Computed values

- YAlGe (space group Cmcm), (010) surface, 20.6 Å film: DFT (PBEsol) work function 2.6 eV